DFT results

[r2SCAN+rVV10] SiMe3Cl adsorbed on α-cristobalite SiO2(101) with 4.9 Si-CH3 per nm², molecularly adsorbed at 0.61 per nm²: deformation energy of the surface = 0.01 eV, deformation energy of the adsorbate = 0.01 eV, interaction energy of the deformed adsorbate and surface = -0.34 eV, nonlocal dispersion term of the adsorption energy = -0.24 eV